{"compound": "Si(100)-(2×1), with one Cl on each dimer atom", "system": "one impact of a neutral 50 eV Kr atom, incident along the normal, on a line that passes 1.91 Å from Si 1.2 Å below the top and 0.14 Å from Si 2.5 Å below the top, slab at 0 K", "method": "r²SCAN molecular dynamics", "remark": "not checked against measurements; the slab is thin for this impact; one trajectory, not a mean", "kinetic energy of the scattered Kr [eV]": 2.04, "retained energy fraction of reflected Kr [%]": 4.1, "kinetic energy of the Si ejected from the back [eV]": 15.13, "exit angle of the Si ejected from the back (from the normal) [degrees]": 2, "final polar angle of the scattered Kr atom relative to the surface normal [degrees]": 2, "scattering angle of reflected Kr relative to the incident direction [degrees]": 178}